Computed values

Crystal, Symmetry, System, Theory, Remark, Result
decomposition of Si₃H₈* to SiH₃SiH₂SiH₂* + H* over silicon-terminated Mo₃Si(110) with preadsorbed iodine (5.9 atoms/nm²), -, slab cell with a surface area of 1.35 nm², optB88-vdW//rev-vdW-DF2, not checked against measurements; it may split as it lands, "surface reaction energy ΔE, each adsorbate in its own cell 0.56 eV"
gas-phase ion-pair formation e⁻ + Ta(NtBu)(NMe2)3 → Ta(NtBu)(NMe2)2⁻ + NMe2⁺ (rearranged) + e⁻, -, -, PBE0-D3(BJ)//ωB97X-D3(BJ), not checked against measurements, thermodynamic energy threshold E_thr at 0 K 9.33 eV
Pd at the coincidence interface of Cu(001) with TiN(001), -, "one solute atom per 0.83 nm², matched at 13:9 surface cells, rotated by 33.7°, TiN strained by 1.5% and 1.5%", DFT-r2SCAN, "not checked against measurements; an idealized interface, with no sites tried inside the TiN", "E_seg,min (from a bulk Cu substitutional site, negative if bound) -0.39 eV"
the reaction SiBrCH3* → CH3* + SiBr* on Mo/Si-terminated tetragonal MoSi2(110), -, -, rev-vdW-DF2, not checked against measurements, "surface reaction energy ΔE, each adsorbate in its own cell 0.30 eV"
"aqueous conversion of [Hg(C2H3O2)2(H2O)2] (distorted seesaw, singlet, ligand bound by 2 carboxyl O) to [Hg(C2H3O2)2(H2O)] (T-shaped, singlet, ligand bound by 2 carboxyl O)", -, "balanced by liquid water; ligand, in any protonation state: acetate", LC-ωPBE-D3(BJ)/SMD//B3LYP-D4 with no outer waters, not checked against measurements, standard Gibbs free energy change at 25 °C -11.6 kJ/mol
monoclinic HfO₂, #14, "Lu-on-Hf substitution paired with a Si-on-Hf substitution, charge 0, spin 1/2, about C1 symmetry, nucleus: Si with 5 O at 1.67 to 1.84 Å, part of the defect, 2.95 Å from the atom with the most spin", PBEsol on HSE06 geometries, "a lower, rearranged state exists", site spin magnetisation (Voronoi-cell integration) -0.002 electrons
Y transport along the (10-11)/[1-210] symmetric tilt grain boundary in hexagonal close-packed Ru, -, -, DFT-r2SCAN, this method missed its lab check, Y_Ru–V_Ru pair migration barrier along [1-210] 2.50 eV; Y_Ru–V_Ru pair migration barrier along [10-1-2] 3.23 eV
pyridine adsorbed on clean GaSb(110), -, molecularly adsorbed at 0.63 per nm², rev-vdW-DF2//r2SCAN+rVV10, the same calculation in r2SCAN+rVV10 missed its lab check, ΔE_ads (negative means binding) -1.11 eV